{"formula": "two-atom system of uncharged Sr and Y in free space", "case": "most stable electronic state found, E = 0 for the dissociated atoms", "xc": "scalar-relativistic Hartree-Fock", "remark": "not checked against measurements", "pair interaction energy at an interatomic distance of 1.3 Å [eV]": 71.01, "pair interaction energy at an interatomic distance of 1.4 Å [eV]": 50.40, "pair interaction energy at an interatomic distance of 1.5 Å [eV]": 36.10, "pair interaction energy at an interatomic distance of 1.6 Å [eV]": 26.10, "pair interaction energy at an interatomic distance of 1.8 Å [eV]": 13.99, "pair interaction energy at an interatomic distance of 2 Å [eV]": 7.694}
{"formula": "two-atom system of uncharged S and La in free space", "case": "most stable electronic state found, E = 0 for the dissociated atoms", "xc": "scalar-relativistic Hartree-Fock", "remark": "not checked against measurements", "pair interaction energy at an interatomic distance of 1.2 Å [eV]": 78.62, "pair interaction energy at an interatomic distance of 1.3 Å [eV]": 52.63, "pair interaction energy at an interatomic distance of 1.4 Å [eV]": 34.90, "pair interaction energy at an interatomic distance of 1.5 Å [eV]": 22.33, "pair interaction energy at an interatomic distance of 1.6 Å [eV]": 13.61, "pair interaction energy at an interatomic distance of 1.8 Å [eV]": 3.475}
{"formula": "two-atom system of uncharged He and F in free space", "case": "most stable electronic state found, E = 0 for the dissociated atoms", "xc": "scalar-relativistic PBE0", "remark": "not checked against measurements", "pair interaction energy at an interatomic distance of 0.25 Å [eV]": 295.8, "pair interaction energy at an interatomic distance of 0.3 Å [eV]": 191.5, "pair interaction energy at an interatomic distance of 0.35 Å [eV]": 127.4, "pair interaction energy at an interatomic distance of 0.4 Å [eV]": 86.87, "pair interaction energy at an interatomic distance of 0.45 Å [eV]": 60.68, "pair interaction energy at an interatomic distance of 0.5 Å [eV]": 43.53}
{"formula": "two-atom system of uncharged H and I in free space", "case": "most stable electronic state found, E = 0 for the dissociated atoms", "xc": "scalar-relativistic MP2", "remark": "not checked against measurements", "pair interaction energy at an interatomic distance of 0.25 Å [eV]": 699.3, "pair interaction energy at an interatomic distance of 0.3 Å [eV]": 470.0, "pair interaction energy at an interatomic distance of 0.35 Å [eV]": 324.7, "pair interaction energy at an interatomic distance of 0.4 Å [eV]": 230.8, "pair interaction energy at an interatomic distance of 0.45 Å [eV]": 168.8, "pair interaction energy at an interatomic distance of 0.5 Å [eV]": 126.5}
{"formula": "two-atom system of uncharged Fe and Cs in free space", "case": "most stable electronic state found, E = 0 for the dissociated atoms", "xc": "scalar-relativistic MP2", "remark": "not checked against measurements; far from CCSD(T), as second order isn't enough", "pair interaction energy at an interatomic distance of 1.4 Å [eV]": 24.50, "pair interaction energy at an interatomic distance of 1.5 Å [eV]": 14.75, "pair interaction energy at an interatomic distance of 1.6 Å [eV]": 8.813}
{"formula": "two-atom system of uncharged Cl and Au in free space", "case": "most stable electronic state found, E = 0 for the dissociated atoms", "xc": "scalar-relativistic CCSD(T)", "remark": "not checked against measurements", "pair interaction energy at an interatomic distance of 1.8 Å [eV]": -0.126, "pair interaction energy at an interatomic distance of 2 Å [eV]": -2.341}
{"formula": "two-atom system of uncharged Ar and Co in free space", "case": "most stable electronic state found, E = 0 for the dissociated atoms", "xc": "scalar-relativistic ωB97M-V", "remark": "not checked against measurements", "pair interaction energy at an interatomic distance of 0.5 Å [eV]": 936.4, "pair interaction energy at an interatomic distance of 0.6 Å [eV]": 524.5, "pair interaction energy at an interatomic distance of 0.7 Å [eV]": 286.8, "pair interaction energy at an interatomic distance of 0.8 Å [eV]": 165.1, "pair interaction energy at an interatomic distance of 0.9 Å [eV]": 101.4, "pair interaction energy at an interatomic distance of 1 Å [eV]": 65.80}
{"formula": "an isolated pair of neutral S and In atoms", "case": "lowest electronic state found, relative to the separate atoms", "xc": "scalar-relativistic r2SCAN", "remark": "not checked against measurements", "pair interaction energy at an interatomic distance of 0.7 Å [eV]": 509.4, "pair interaction energy at an interatomic distance of 0.8 Å [eV]": 304.3, "pair interaction energy at an interatomic distance of 0.9 Å [eV]": 186.0, "pair interaction energy at an interatomic distance of 1 Å [eV]": 117.5, "pair interaction energy at an interatomic distance of 1.1 Å [eV]": 76.18, "pair interaction energy at an interatomic distance of 1.2 Å [eV]": 49.92}
{"formula": "two-atom system of uncharged Se and Zr in free space", "case": "most stable electronic state found, E = 0 for the dissociated atoms", "xc": "scalar-relativistic LDA", "remark": "not checked against measurements", "pair interaction energy at an interatomic distance of 0.7 Å [eV]": 645.7, "pair interaction energy at an interatomic distance of 0.8 Å [eV]": 395.1, "pair interaction energy at an interatomic distance of 0.9 Å [eV]": 252.8, "pair interaction energy at an interatomic distance of 1 Å [eV]": 164.7, "pair interaction energy at an interatomic distance of 1.1 Å [eV]": 107.7, "pair interaction energy at an interatomic distance of 1.2 Å [eV]": 70.20}
{"formula": "two-atom system of uncharged As and Zr in free space", "case": "most stable electronic state found, E = 0 for the dissociated atoms", "xc": "scalar-relativistic PBE0", "remark": "not checked against measurements", "pair interaction energy at an interatomic distance of 2.2 Å [eV]": -3.255}
{"formula": "an isolated pair of neutral Mo and Sb atoms", "case": "lowest electronic state found, relative to the separate atoms", "xc": "scalar-relativistic ωB97M-V", "remark": "not checked against measurements", "pair interaction energy at an interatomic distance of 0.8 Å [eV]": 608.1, "pair interaction energy at an interatomic distance of 0.9 Å [eV]": 379.4, "pair interaction energy at an interatomic distance of 1 Å [eV]": 246.9, "pair interaction energy at an interatomic distance of 1.1 Å [eV]": 164.3, "pair interaction energy at an interatomic distance of 1.2 Å [eV]": 110.1, "pair interaction energy at an interatomic distance of 1.3 Å [eV]": 74.02}
{"formula": "two-atom system of uncharged Na and Xe in free space", "case": "most stable electronic state found, E = 0 for the dissociated atoms", "xc": "scalar-relativistic r2SCAN", "remark": "not checked against measurements", "pair interaction energy at an interatomic distance of 1.2 Å [eV]": 51.10, "pair interaction energy at an interatomic distance of 1.3 Å [eV]": 36.93, "pair interaction energy at an interatomic distance of 1.4 Å [eV]": 27.15, "pair interaction energy at an interatomic distance of 1.5 Å [eV]": 20.07, "pair interaction energy at an interatomic distance of 1.6 Å [eV]": 14.80, "pair interaction energy at an interatomic distance of 1.8 Å [eV]": 7.924}
{"formula": "two-atom system of uncharged Li and Ga in free space", "case": "most stable electronic state found, E = 0 for the dissociated atoms", "xc": "scalar-relativistic r2SCAN", "remark": "not checked against measurements", "pair interaction energy at an interatomic distance of 1.3 Å [eV]": 6.502, "pair interaction energy at an interatomic distance of 1.4 Å [eV]": 4.491, "pair interaction energy at an interatomic distance of 1.5 Å [eV]": 3.036, "pair interaction energy at an interatomic distance of 1.6 Å [eV]": 1.981, "pair interaction energy at an interatomic distance of 1.8 Å [eV]": 0.689, "pair interaction energy at an interatomic distance of 2 Å [eV]": -0.142}
{"formula": "two-atom system of uncharged Cu and Cd in free space", "case": "most stable electronic state found, E = 0 for the dissociated atoms", "xc": "scalar-relativistic r2SCAN", "remark": "not checked against measurements", "pair interaction energy at an interatomic distance of 0.3 Å [eV]": 8713.2, "pair interaction energy at an interatomic distance of 0.35 Å [eV]": 5850.9, "pair interaction energy at an interatomic distance of 0.4 Å [eV]": 4071.5, "pair interaction energy at an interatomic distance of 0.45 Å [eV]": 2937.5, "pair interaction energy at an interatomic distance of 0.5 Å [eV]": 2113.2, "pair interaction energy at an interatomic distance of 0.6 Å [eV]": 1109.9}
{"formula": "two-atom system of uncharged H and B in free space", "case": "most stable electronic state found, E = 0 for the dissociated atoms", "xc": "scalar-relativistic MP2", "remark": "not checked against measurements", "pair interaction energy at an interatomic distance of 0.25 Å [eV]": 112.6, "pair interaction energy at an interatomic distance of 0.3 Å [eV]": 80.65, "pair interaction energy at an interatomic distance of 0.35 Å [eV]": 58.71, "pair interaction energy at an interatomic distance of 0.4 Å [eV]": 42.95, "pair interaction energy at an interatomic distance of 0.45 Å [eV]": 31.34, "pair interaction energy at an interatomic distance of 0.5 Å [eV]": 22.66}
{"formula": "two-atom system of uncharged V and Re in free space", "case": "most stable electronic state found, E = 0 for the dissociated atoms", "xc": "scalar-relativistic r2SCAN", "remark": "not checked against measurements", "pair interaction energy at an interatomic distance of 0.3 Å [eV]": 9601.6, "pair interaction energy at an interatomic distance of 0.35 Å [eV]": 6403.3, "pair interaction energy at an interatomic distance of 0.4 Å [eV]": 4362.4, "pair interaction energy at an interatomic distance of 0.45 Å [eV]": 3042.7, "pair interaction energy at an interatomic distance of 0.5 Å [eV]": 2179.4, "pair interaction energy at an interatomic distance of 0.6 Å [eV]": 1185.6}